Relaxed structures from a DFT study of Sc on Ga's site next to interstitial H in GaN (P63mc)

They can include metastable forms and reference structures, such as a clean host or a free molecule. Learned potentials proposed many of the starting structures, and made any amorphous part.

A periodic cell (Ga77HN78Sc, charge +1), relaxed in HSE06:
157
Lattice="11.1469 -2.7582 5.178 -1.5924 -8.2745 10.356 6.3697 -5.5163 -10.356" pbc="T T T"
N 7.963 -6.438 -8.399
Ga 6.367 -7.356 -7.774
N 6.359 -7.363 -5.823
N 9.562 -7.363 -5.823
N 12.741 -7.357 -5.812
N 4.763 -4.601 -5.824
Ga 6.368 -9.199 -5.177
Ga 7.958 -6.482 -5.198
Ga 4.773 -6.438 -5.181
Ga 11.149 -6.446 -5.189
N 7.972 -6.505 -3.252
N 6.311 -3.632 -3.252
N 6.362 -9.205 -3.226
N 9.559 -9.218 -3.229
N 12.743 -9.207 -3.229
N 15.923 -9.196 -3.228
N 11.149 -6.465 -3.228
N 4.779 -6.433 -3.229
N 3.168 -3.676 -3.227
Sc 8.037 -4.551 -2.679
Ga 4.773 -10.116 -2.585
Ga 7.957 -10.117 -2.588
Ga 11.15 -10.121 -2.59
Ga 14.336 -10.117 -2.59
Ga 6.361 -7.372 -2.593
Ga 9.558 -7.4 -2.586
Ga 12.756 -7.384 -2.588
Ga 15.919 -7.36 -2.597
Ga 4.755 -4.593 -2.592
N 6.369 -12.871 -0.628
N 4.778 -10.113 -0.635
N 7.962 -10.113 -0.633
N 11.149 -10.114 -0.638
N 14.331 -10.116 -0.638
N 3.186 -7.353 -0.639
N 6.372 -7.351 -0.642
N 9.556 -7.358 -0.637
N 12.736 -7.359 -0.638
N 4.78 -4.594 -0.641
N 7.978 -4.587 -0.62
N 11.154 -4.607 -0.61
N 3.183 -1.84 -0.636
Ga 4.776 -11.95 0.001
Ga 7.959 -11.951 0.004
Ga 14.332 -11.952 0.001
Ga 11.147 -11.949 -0.003
Ga 3.191 -9.19 -0.004
Ga 6.369 -9.19 -0.007
Ga 9.557 -9.199 -0.003
Ga 12.741 -9.199 0.002
Ga 11.146 -6.457 0.021
Ga 4.778 -6.433 -0.005
Ga 7.963 -6.437 0.002
Ga 14.323 -6.437 0.001
Ga 3.185 -3.679 -0.002
Ga 6.368 -3.675 0.003
Ga 9.562 -3.674 0.029
Ga 1.592 -0.92 0
N 9.557 -14.717 1.947
N 11.153 -11.95 1.949
N 3.193 -9.188 1.948
N 6.369 -9.186 1.944
N 9.561 -9.19 1.949
N 4.778 -6.433 1.948
N 3.186 -3.68 1.95
N 4.773 -11.95 1.957
N 7.959 -11.953 1.97
N 14.333 -11.952 1.952
N 12.739 -9.195 1.954
N 1.593 -6.435 1.952
N 7.962 -6.436 1.952
N 11.143 -6.437 1.962
N 6.37 -3.677 1.953
N 9.559 -3.675 1.965
Ga 6.355 -12.879 2.575
Ga 9.571 -12.881 2.56
Ga 12.744 -12.869 2.588
Ga 4.782 -10.106 2.579
Ga 7.963 -10.094 2.559
Ga 11.149 -10.113 2.587
Ga 14.332 -10.113 2.587
Ga 3.19 -7.35 2.587
Ga 9.551 -7.353 2.589
Ga 12.734 -7.359 2.593
Ga 6.368 -7.349 2.585
Ga 1.597 -4.595 2.588
Ga 4.779 -4.597 2.586
Ga 7.961 -4.598 2.586
Ga 11.148 -4.598 2.598
Ga 3.189 -1.845 2.58
Ga 6.369 -1.843 2.591
N 14.332 -15.629 4.548
N 9.569 -12.882 4.521
N 12.747 -12.873 4.541
N 1.593 -10.113 4.541
N 4.775 -10.101 4.533
N 7.962 -10.096 4.52
N 11.144 -10.116 4.546
N 3.182 -7.351 4.539
N 6.37 -7.353 4.54
N 12.74 -7.358 4.543
N 9.555 -7.349 4.541
N 1.591 -4.597 4.54
N 4.78 -4.599 4.538
N 7.964 -4.597 4.538
N 11.148 -4.596 4.546
N 6.346 -12.884 4.566
Ga 7.957 -11.956 4.987
Ga 12.741 -14.713 5.176
Ga 11.165 -11.957 5.164
Ga 4.734 -11.932 5.157
Ga 3.181 -9.184 5.177
Ga 6.364 -9.186 5.166
Ga 9.56 -9.177 5.163
Ga 12.742 -9.194 5.177
Ga 1.595 -6.432 5.182
Ga 4.775 -6.435 5.174
Ga 7.961 -6.432 5.175
Ga 11.151 -6.434 5.175
Ga 3.188 -3.688 5.174
Ga 6.371 -3.683 5.173
Ga 9.554 -3.679 5.176
H 9.059 -11.32 6.713
N 8.218 -11.807 7.026
N 12.736 -14.71 7.13
N 11.164 -11.955 7.132
N 3.164 -9.175 7.129
N 6.347 -9.181 7.128
N 9.561 -9.181 7.131
N 1.584 -6.434 7.132
N 4.769 -6.437 7.127
N 7.963 -6.44 7.13
N 11.154 -6.432 7.127
Ga 9.69 -12.976 7.841
Ga 12.769 -12.873 7.767
Ga 1.585 -10.113 7.769
Ga 4.739 -10.086 7.77
Ga 11.165 -10.104 7.782
Ga 7.941 -9.948 7.841
Ga -0.002 -7.354 7.776
Ga 3.173 -7.344 7.771
Ga 6.357 -7.33 7.768
Ga 9.568 -7.332 7.767
N 4.776 -10.109 9.719
N 7.957 -10.103 9.746
N 11.145 -10.114 9.727
N 3.183 -7.352 9.725
N 6.37 -7.355 9.719
N 9.553 -7.358 9.718
Ga 11.161 -11.947 10.375
Ga 3.179 -9.194 10.353
Ga 6.352 -9.183 10.377
Ga 9.565 -9.185 10.376
N 11.143 -11.95 12.317
N 6.367 -9.193 12.319
N 9.552 -9.196 12.318
Ga 7.961 -10.111 12.955

A periodic cell (Ga77HN78Sc, charge -1), relaxed in HSE06:
157
Lattice="11.1469 -2.7582 5.178 -1.5924 -8.2745 10.356 6.3697 -5.5163 -10.356" pbc="T T T"
N 7.964 -6.433 -8.413
Ga 6.371 -7.347 -7.777
N 6.37 -7.35 -5.824
N 9.548 -7.351 -5.821
N 12.717 -7.358 -5.816
N 4.762 -4.61 -5.782
Ga 6.376 -9.189 -5.196
Ga 4.78 -6.446 -5.165
Ga 7.959 -6.439 -5.17
Ga 11.139 -6.439 -5.175
N 6.385 -9.189 -3.257
N 9.573 -9.183 -3.249
N 12.741 -9.194 -3.228
N 15.918 -9.201 -3.226
N 4.784 -6.449 -3.214
N 7.96 -6.44 -3.218
N 11.144 -6.436 -3.224
N 3.187 -3.686 -3.218
N 6.368 -3.679 -3.224
Ga 4.771 -10.074 -2.636
Ga 7.979 -10.106 -2.616
Ga 11.149 -10.111 -2.59
Ga 14.331 -10.115 -2.592
Ga 6.376 -7.373 -2.563
Ga 9.555 -7.355 -2.587
Ga 12.734 -7.355 -2.589
Ga 15.902 -7.369 -2.558
Ga 4.783 -4.607 -2.587
Ga 7.961 -4.6 -2.589
N 6.479 -13.005 -0.739
N 8.036 -10.075 -0.698
N 4.719 -9.956 -0.738
N 11.169 -10.109 -0.638
N 14.336 -10.11 -0.641
N 6.387 -7.376 -0.617
N 12.74 -7.351 -0.635
N 3.163 -7.317 -0.637
N 9.568 -7.34 -0.636
N 4.791 -4.615 -0.635
N 7.965 -4.598 -0.637
N 11.149 -4.595 -0.645
N 3.212 -1.88 -0.638
Ga 11.137 -11.95 0.001
Sc 4.88 -11.895 -0.018
Ga 7.89 -11.904 0.029
Ga 14.321 -11.948 -0.019
Ga 6.379 -9.287 0.03
Ga 9.576 -9.183 -0.013
Ga 12.748 -9.191 0.001
Ga 4.795 -6.459 -0.003
Ga 7.96 -6.444 0.002
Ga 11.15 -6.43 0
Ga 14.329 -6.437 0.01
Ga 3.2 -3.7 -0.002
Ga 6.372 -3.679 -0.003
Ga 9.556 -3.679 -0.006
Ga 1.618 -0.965 -0.019
H 6.366 -11.037 0.672
N 14.312 -11.937 1.92
N 3.189 -9.193 1.944
N 9.554 -9.195 1.949
N 9.559 -3.681 1.942
N 9.56 -14.716 1.953
N 8.007 -11.974 2.007
N 11.156 -11.95 1.956
N 12.737 -9.189 1.953
N 6.374 -9.145 2.008
N 1.59 -6.434 1.953
N 4.777 -6.429 1.953
N 7.969 -6.427 1.957
N 11.146 -6.438 1.953
N 3.187 -3.677 1.951
N 6.375 -3.679 1.952
N 4.741 -11.973 2.08
Ga 6.378 -12.861 2.607
Ga 9.576 -12.881 2.605
Ga 12.744 -12.87 2.585
Ga 4.791 -10.111 2.608
Ga 7.955 -10.118 2.591
Ga 11.144 -10.113 2.586
Ga 14.328 -10.11 2.59
Ga 3.19 -7.356 2.581
Ga 9.552 -7.359 2.587
Ga 12.737 -7.354 2.591
Ga 6.373 -7.332 2.606
Ga 1.594 -4.593 2.58
Ga 4.779 -4.596 2.584
Ga 7.969 -4.595 2.589
Ga 11.148 -4.598 2.584
Ga 3.185 -1.833 2.582
Ga 6.371 -1.841 2.587
N 14.254 -15.672 4.517
N 12.727 -12.87 4.54
N 1.602 -10.117 4.536
N 11.142 -10.112 4.543
N 3.188 -7.356 4.533
N 9.55 -7.361 4.543
N 12.733 -7.347 4.544
N 1.598 -4.593 4.527
N 4.778 -4.598 4.536
N 7.953 -4.614 4.542
N 11.139 -4.608 4.538
N 6.375 -12.878 4.566
N 9.56 -12.876 4.561
N 4.774 -10.105 4.566
N 7.96 -10.114 4.553
N 6.365 -7.347 4.562
Ga 12.725 -14.72 5.173
Ga 4.773 -11.955 5.171
Ga 7.964 -11.954 5.181
Ga 11.146 -11.952 5.182
Ga 14.308 -11.912 5.16
Ga 3.184 -9.188 5.186
Ga 6.368 -9.191 5.182
Ga 9.55 -9.197 5.178
Ga 12.727 -9.18 5.178
Ga 1.6 -6.432 5.16
Ga 4.772 -6.433 5.184
Ga 7.959 -6.44 5.184
Ga 11.139 -6.436 5.175
Ga 3.191 -3.672 5.164
Ga 6.37 -3.679 5.173
Ga 9.54 -3.681 5.172
N 12.728 -14.714 7.132
N 7.963 -11.951 7.136
N 11.151 -11.951 7.135
N 3.181 -9.187 7.139
N 6.369 -9.195 7.136
N 9.554 -9.194 7.132
N 1.605 -6.429 7.098
N 4.771 -6.434 7.134
N 7.96 -6.44 7.136
N 11.145 -6.435 7.129
Ga 0.031 -7.385 7.719
Ga 9.555 -12.872 7.762
Ga 12.75 -12.875 7.76
Ga 1.596 -10.12 7.769
Ga 4.773 -10.114 7.767
Ga 7.961 -10.113 7.769
Ga 11.147 -10.112 7.766
Ga 6.362 -7.356 7.765
Ga 9.554 -7.356 7.767
Ga 3.174 -7.345 7.791
N 4.776 -10.113 9.72
N 7.964 -10.111 9.721
N 11.148 -10.113 9.718
N 6.365 -7.355 9.713
N 9.554 -7.355 9.718
N 3.179 -7.338 9.737
Ga 11.152 -11.961 10.336
Ga 3.181 -9.177 10.353
Ga 6.366 -9.192 10.351
Ga 9.555 -9.194 10.362
N 11.151 -11.983 12.275
N 6.366 -9.19 12.299
N 9.559 -9.193 12.32
Ga 7.95 -10.119 12.946

A periodic cell (Ga77HN78Sc, charge +1), relaxed in DD-r2SCAN (18.4% exact exchange):
157
Lattice="11.0986 -2.7462 5.1569 -1.5855 -8.2385 10.3138 6.342 -5.4924 -10.3138" pbc="T T T"
N 7.928 -6.409 -8.365
Ga 6.339 -7.323 -7.743
N 6.331 -7.332 -5.801
N 9.521 -7.331 -5.8
N 12.686 -7.325 -5.789
N 4.741 -4.581 -5.801
Ga 6.34 -9.159 -5.156
Ga 7.923 -6.455 -5.178
Ga 4.752 -6.41 -5.16
Ga 11.101 -6.418 -5.167
N 6.334 -9.166 -3.213
N 9.518 -9.178 -3.216
N 12.687 -9.167 -3.217
N 15.853 -9.156 -3.216
N 7.936 -6.483 -3.241
N 4.757 -6.405 -3.216
N 11.1 -6.436 -3.215
N 3.152 -3.659 -3.214
N 6.277 -3.614 -3.241
Sc 8.001 -4.531 -2.672
Ga 4.752 -10.072 -2.575
Ga 7.922 -10.073 -2.577
Ga 11.102 -10.077 -2.579
Ga 14.273 -10.073 -2.579
Ga 9.517 -7.368 -2.575
Ga 12.7 -7.351 -2.578
Ga 6.331 -7.341 -2.582
Ga 15.849 -7.328 -2.586
Ga 4.732 -4.573 -2.581
N 6.342 -12.814 -0.625
N 4.758 -10.069 -0.632
N 7.928 -10.069 -0.631
N 11.101 -10.07 -0.636
N 14.269 -10.072 -0.636
N 3.172 -7.321 -0.636
N 6.344 -7.319 -0.64
N 9.514 -7.326 -0.635
N 12.68 -7.327 -0.636
N 4.759 -4.574 -0.638
N 7.942 -4.567 -0.615
N 11.106 -4.586 -0.609
N 3.169 -1.832 -0.633
Ga 4.755 -11.898 0.001
Ga 7.924 -11.899 0.005
Ga 11.099 -11.897 -0.003
Ga 14.27 -11.9 0.001
Ga 9.516 -9.158 -0.003
Ga 12.685 -9.159 0.002
Ga 3.177 -9.15 -0.004
Ga 6.341 -9.15 -0.007
Ga 4.757 -6.405 -0.004
Ga 7.928 -6.41 0.002
Ga 11.098 -6.428 0.021
Ga 14.261 -6.408 0.001
Ga 3.171 -3.663 -0.001
Ga 6.34 -3.659 0.003
Ga 9.521 -3.658 0.029
Ga 1.585 -0.916 0.001
N 9.515 -14.652 1.938
N 4.753 -11.898 1.95
N 11.105 -11.898 1.941
N 14.27 -11.9 1.944
N 9.52 -9.15 1.941
N 12.683 -9.155 1.945
N 3.18 -9.148 1.94
N 6.341 -9.146 1.936
N 1.587 -6.407 1.944
N 4.757 -6.405 1.94
N 7.927 -6.408 1.944
N 3.173 -3.664 1.941
N 6.342 -3.66 1.945
N 7.925 -11.901 1.962
N 11.094 -6.408 1.954
N 9.517 -3.658 1.957
Ga 9.529 -12.825 2.55
Ga 7.928 -10.049 2.549
Ga 6.328 -12.823 2.566
Ga 12.689 -12.813 2.578
Ga 4.762 -10.062 2.569
Ga 11.101 -10.069 2.576
Ga 14.27 -10.069 2.576
Ga 3.176 -7.318 2.576
Ga 6.34 -7.317 2.575
Ga 9.51 -7.32 2.579
Ga 12.678 -7.327 2.583
Ga 1.59 -4.574 2.577
Ga 4.758 -4.577 2.576
Ga 7.926 -4.577 2.576
Ga 11.1 -4.578 2.587
Ga 3.175 -1.836 2.569
Ga 6.342 -1.835 2.581
N 14.27 -15.561 4.529
N 6.319 -12.828 4.549
N 9.528 -12.825 4.502
N 12.692 -12.817 4.522
N 1.586 -10.069 4.522
N 4.754 -10.057 4.514
N 7.927 -10.052 4.502
N 11.096 -10.071 4.527
N 3.168 -7.318 4.52
N 6.342 -7.32 4.521
N 9.513 -7.316 4.522
N 12.684 -7.325 4.524
N 1.584 -4.576 4.522
N 4.759 -4.579 4.519
N 7.929 -4.577 4.52
N 11.1 -4.576 4.527
Ga 7.923 -11.903 4.967
Ga 4.711 -11.88 5.136
Ga 11.118 -11.905 5.143
Ga 6.336 -9.146 5.146
Ga 9.519 -9.135 5.143
Ga 12.685 -14.649 5.156
Ga 12.687 -9.153 5.156
Ga 3.167 -9.144 5.156
Ga 1.588 -6.403 5.161
Ga 4.755 -6.407 5.153
Ga 7.926 -6.403 5.155
Ga 11.103 -6.405 5.154
Ga 3.174 -3.672 5.153
Ga 6.344 -3.667 5.152
Ga 9.512 -3.663 5.155
H 9.021 -11.27 6.679
N 8.185 -11.754 6.996
N 12.68 -14.646 7.101
N 11.118 -11.902 7.102
N 3.15 -9.134 7.099
N 6.32 -9.142 7.098
N 9.521 -9.139 7.102
N 1.576 -6.406 7.103
N 4.749 -6.409 7.098
N 7.928 -6.412 7.101
N 11.106 -6.404 7.097
Ga 12.715 -12.817 7.736
Ga 1.578 -10.069 7.738
Ga 4.718 -10.041 7.739
Ga -0.002 -7.322 7.745
Ga 3.159 -7.311 7.74
Ga 6.33 -7.299 7.736
Ga 9.527 -7.299 7.735
Ga 9.648 -12.917 7.808
Ga 11.117 -10.059 7.75
Ga 7.908 -9.905 7.808
N 4.755 -10.065 9.679
N 7.923 -10.06 9.705
N 11.097 -10.07 9.687
N 3.169 -7.32 9.686
N 6.342 -7.323 9.679
N 9.511 -7.326 9.678
Ga 11.112 -11.894 10.333
Ga 3.165 -9.154 10.311
Ga 6.324 -9.144 10.335
Ga 9.523 -9.145 10.333
N 11.094 -11.897 12.267
N 6.34 -9.153 12.268
N 9.51 -9.156 12.268
Ga 7.926 -10.067 12.902

A periodic cell (Ga77HN78Sc, charge -1), relaxed in DD-r2SCAN (18.4% exact exchange):
157
Lattice="11.0986 -2.7462 5.1569 -1.5855 -8.2385 10.3138 6.342 -5.4924 -10.3138" pbc="T T T"
N 7.929 -6.405 -8.378
Ga 6.343 -7.314 -7.744
N 6.342 -7.318 -5.8
N 9.506 -7.319 -5.797
N 12.66 -7.326 -5.792
N 4.741 -4.59 -5.758
Ga 6.348 -9.148 -5.174
Ga 11.089 -6.41 -5.153
Ga 4.759 -6.418 -5.142
Ga 7.924 -6.411 -5.148
N 12.686 -9.153 -3.215
N 15.848 -9.161 -3.213
N 6.357 -9.148 -3.245
N 9.531 -9.142 -3.236
N 4.763 -6.421 -3.2
N 7.925 -6.412 -3.204
N 11.095 -6.407 -3.21
N 3.173 -3.669 -3.204
N 6.34 -3.663 -3.21
Ga 7.945 -10.061 -2.605
Ga 11.1 -10.066 -2.578
Ga 14.268 -10.07 -2.58
Ga 4.75 -10.029 -2.627
Ga 6.348 -7.341 -2.551
Ga 9.513 -7.323 -2.575
Ga 12.678 -7.322 -2.577
Ga 4.761 -4.587 -2.576
Ga 7.925 -4.579 -2.577
Ga 15.832 -7.336 -2.547
N 6.456 -12.952 -0.738
N 8.004 -10.029 -0.697
N 4.697 -9.905 -0.738
N 11.121 -10.064 -0.635
N 14.274 -10.065 -0.638
N 3.148 -7.284 -0.634
N 6.36 -7.345 -0.614
N 9.526 -7.307 -0.633
N 12.685 -7.319 -0.631
N 4.77 -4.595 -0.632
N 7.93 -4.577 -0.633
N 11.1 -4.574 -0.642
N 3.198 -1.872 -0.635
Ga 7.855 -11.85 0.03
Ga 11.088 -11.897 0.002
Ga 14.258 -11.896 -0.018
Sc 4.857 -11.844 -0.021
Ga 6.352 -9.248 0.031
Ga 12.692 -9.15 0.002
Ga 9.536 -9.142 -0.011
Ga 4.774 -6.431 -0.002
Ga 7.925 -6.416 0.003
Ga 11.102 -6.401 0.002
Ga 14.267 -6.408 0.011
Ga 3.186 -3.685 -0.001
Ga 6.344 -3.662 -0.002
Ga 9.514 -3.663 -0.005
Ga 1.611 -0.962 -0.017
H 6.34 -10.987 0.654
N 9.518 -14.651 1.946
N 11.107 -11.898 1.949
N 14.249 -11.884 1.912
N 3.175 -9.152 1.937
N 9.512 -9.154 1.942
N 12.681 -9.148 1.946
N 1.583 -6.406 1.946
N 4.755 -6.401 1.946
N 11.097 -6.41 1.946
N 3.173 -3.661 1.943
N 6.346 -3.662 1.944
N 9.517 -3.665 1.935
N 7.971 -11.921 2
N 6.346 -9.106 2.001
N 7.933 -6.399 1.95
N 4.721 -11.92 2.075
Ga 6.35 -12.806 2.599
Ga 9.534 -12.824 2.595
Ga 12.688 -12.813 2.576
Ga 4.769 -10.066 2.6
Ga 7.921 -10.073 2.583
Ga 11.095 -10.069 2.577
Ga 14.265 -10.066 2.581
Ga 3.175 -7.324 2.572
Ga 6.344 -7.3 2.597
Ga 9.51 -7.326 2.577
Ga 12.681 -7.321 2.582
Ga 1.587 -4.573 2.57
Ga 4.758 -4.575 2.575
Ga 7.933 -4.574 2.58
Ga 11.099 -4.577 2.575
Ga 3.171 -1.825 2.572
Ga 6.343 -1.832 2.578
N 14.186 -15.606 4.497
N 6.346 -12.821 4.549
N 9.518 -12.819 4.543
N 12.67 -12.814 4.522
N 1.595 -10.073 4.518
N 4.752 -10.061 4.549
N 7.925 -10.069 4.536
N 11.092 -10.067 4.525
N 3.173 -7.323 4.515
N 6.336 -7.315 4.544
N 9.508 -7.328 4.525
N 12.677 -7.315 4.526
N 1.59 -4.572 4.509
N 4.757 -4.578 4.518
N 7.917 -4.594 4.524
N 11.09 -4.587 4.52
Ga 14.244 -11.859 5.141
Ga 1.592 -6.403 5.14
Ga 3.176 -3.656 5.143
Ga 12.668 -14.655 5.153
Ga 4.751 -11.902 5.151
Ga 7.929 -11.901 5.161
Ga 11.096 -11.899 5.162
Ga 6.34 -9.151 5.162
Ga 9.507 -9.156 5.159
Ga 3.169 -9.148 5.167
Ga 12.67 -9.139 5.158
Ga 4.75 -6.405 5.164
Ga 7.923 -6.412 5.164
Ga 11.09 -6.408 5.155
Ga 6.341 -3.663 5.153
Ga 9.498 -3.665 5.152
N 12.672 -14.649 7.104
N 7.927 -11.899 7.108
N 11.102 -11.898 7.107
N 6.34 -9.155 7.108
N 9.512 -9.154 7.104
N 3.166 -9.146 7.111
N 1.598 -6.401 7.069
N 4.75 -6.405 7.106
N 7.925 -6.412 7.108
N 11.095 -6.406 7.101
Ga 9.513 -12.815 7.731
Ga 12.694 -12.818 7.729
Ga 1.589 -10.076 7.739
Ga 4.751 -10.069 7.737
Ga 7.926 -10.068 7.739
Ga 11.098 -10.068 7.736
Ga 0.031 -7.352 7.687
Ga 6.333 -7.323 7.735
Ga 9.512 -7.323 7.736
Ga 3.16 -7.313 7.761
N 4.754 -10.069 9.681
N 7.928 -10.067 9.683
N 11.099 -10.068 9.679
N 3.165 -7.305 9.698
N 6.336 -7.323 9.674
N 9.512 -7.323 9.679
Ga 11.103 -11.909 10.294
Ga 6.337 -9.151 10.309
Ga 9.512 -9.154 10.321
Ga 3.166 -9.137 10.312
N 11.102 -11.931 12.225
N 6.337 -9.15 12.25
N 9.517 -9.153 12.272
Ga 7.914 -10.075 12.893

A periodic cell (Ga77HN78Sc, charge +1), relaxed in r2SCAN:
157
Lattice="11.1433 -2.7573 5.1844 -1.5919 -8.2718 10.3687 6.3676 -5.5145 -10.3687" pbc="T T T"
N 7.96 -6.435 -8.411
Ga 6.365 -7.352 -7.783
N 6.357 -7.361 -5.832
N 9.559 -7.36 -5.832
N 12.737 -7.355 -5.821
N 4.761 -4.6 -5.833
Ga 6.365 -9.196 -5.182
Ga 7.955 -6.48 -5.203
Ga 4.771 -6.436 -5.186
Ga 11.146 -6.444 -5.194
N 7.968 -6.505 -3.257
N 6.306 -3.63 -3.258
N 6.359 -9.202 -3.231
N 9.556 -9.215 -3.234
N 12.738 -9.204 -3.235
N 15.917 -9.193 -3.234
N 11.145 -6.463 -3.233
N 4.776 -6.431 -3.234
N 3.166 -3.675 -3.232
Sc 8.038 -4.547 -2.683
Ga 4.771 -10.112 -2.588
Ga 7.954 -10.113 -2.59
Ga 11.147 -10.117 -2.592
Ga 14.331 -10.114 -2.592
Ga 6.358 -7.369 -2.595
Ga 9.554 -7.397 -2.587
Ga 12.751 -7.381 -2.59
Ga 15.914 -7.357 -2.599
Ga 4.753 -4.592 -2.594
N 6.367 -12.866 -0.63
N 4.777 -10.11 -0.637
N 7.96 -10.11 -0.635
N 11.146 -10.11 -0.64
N 14.326 -10.112 -0.64
N 3.185 -7.351 -0.64
N 9.552 -7.356 -0.639
N 12.732 -7.356 -0.64
N 6.369 -7.348 -0.644
N 4.778 -4.592 -0.642
N 7.974 -4.586 -0.62
N 11.151 -4.605 -0.612
N 3.182 -1.839 -0.638
Ga 4.774 -11.946 0.001
Ga 7.956 -11.947 0.005
Ga 11.143 -11.945 -0.002
Ga 14.327 -11.947 0.002
Ga 3.19 -9.187 -0.003
Ga 6.367 -9.187 -0.006
Ga 9.554 -9.195 -0.002
Ga 12.736 -9.196 0.003
Ga 11.142 -6.455 0.022
Ga 4.776 -6.431 -0.003
Ga 7.96 -6.435 0.003
Ga 14.318 -6.435 0.002
Ga 3.184 -3.678 0
Ga 6.366 -3.674 0.004
Ga 9.558 -3.673 0.029
Ga 1.592 -0.92 0.001
N 9.553 -14.712 1.947
N 11.149 -11.946 1.95
N 3.193 -9.185 1.949
N 6.366 -9.183 1.945
N 9.558 -9.187 1.95
N 4.776 -6.431 1.949
N 4.772 -11.946 1.958
N 7.957 -11.949 1.97
N 14.328 -11.948 1.953
N 12.735 -9.192 1.955
N 1.593 -6.433 1.954
N 7.959 -6.434 1.954
N 11.139 -6.434 1.963
N 3.185 -3.679 1.951
N 6.367 -3.675 1.954
N 9.556 -3.673 1.966
Ga 6.353 -12.874 2.579
Ga 9.567 -12.877 2.564
Ga 12.74 -12.865 2.592
Ga 4.781 -10.103 2.584
Ga 7.96 -10.09 2.563
Ga 11.145 -10.11 2.591
Ga 14.327 -10.109 2.591
Ga 12.729 -7.356 2.598
Ga 3.189 -7.347 2.591
Ga 6.366 -7.347 2.59
Ga 9.548 -7.35 2.593
Ga 1.596 -4.593 2.592
Ga 4.777 -4.595 2.59
Ga 7.958 -4.596 2.59
Ga 11.145 -4.596 2.602
Ga 3.188 -1.843 2.584
Ga 6.367 -1.842 2.596
N 9.567 -12.877 4.524
N 12.743 -12.869 4.545
N 1.593 -10.109 4.546
N 4.773 -10.098 4.537
N 7.959 -10.092 4.524
N 12.735 -7.355 4.548
N 3.181 -7.348 4.543
N 6.368 -7.35 4.545
N 9.552 -7.345 4.545
N 1.59 -4.595 4.545
N 4.778 -4.597 4.543
N 7.961 -4.595 4.543
N 14.328 -15.624 4.552
N 6.343 -12.88 4.569
N 11.141 -10.112 4.55
N 11.145 -4.594 4.55
Ga 7.953 -11.952 4.994
Ga 12.736 -14.708 5.184
Ga 11.162 -11.954 5.171
Ga 4.731 -11.928 5.165
Ga 3.18 -9.181 5.184
Ga 6.362 -9.183 5.174
Ga 9.557 -9.172 5.171
Ga 12.738 -9.191 5.185
Ga 1.594 -6.429 5.189
Ga 4.774 -6.432 5.181
Ga 7.958 -6.429 5.183
Ga 11.148 -6.431 5.183
Ga 3.187 -3.686 5.181
Ga 6.369 -3.681 5.181
Ga 9.55 -3.678 5.183
H 9.06 -11.314 6.713
N 8.22 -11.8 7.031
N 12.732 -14.705 7.137
N 11.163 -11.951 7.14
N 3.163 -9.171 7.136
N 6.345 -9.178 7.135
N 9.559 -9.176 7.139
N 1.583 -6.432 7.14
N 4.768 -6.434 7.135
N 7.96 -6.437 7.137
N 11.151 -6.429 7.134
Ga 12.766 -12.869 7.778
Ga 1.584 -10.11 7.78
Ga 4.738 -10.082 7.781
Ga 11.161 -10.1 7.793
Ga -0.002 -7.351 7.787
Ga 3.172 -7.341 7.782
Ga 6.355 -7.328 7.779
Ga 9.565 -7.328 7.778
Ga 9.686 -12.971 7.851
Ga 7.938 -9.945 7.851
N 4.774 -10.106 9.73
N 11.141 -10.11 9.738
N 6.367 -7.352 9.73
N 9.55 -7.355 9.729
N 3.181 -7.349 9.736
N 7.954 -10.1 9.757
Ga 11.157 -11.942 10.389
Ga 3.178 -9.191 10.366
Ga 6.349 -9.18 10.391
Ga 9.562 -9.182 10.389
N 11.139 -11.945 12.331
N 6.365 -9.19 12.333
N 9.549 -9.193 12.332
Ga 7.958 -10.108 12.971
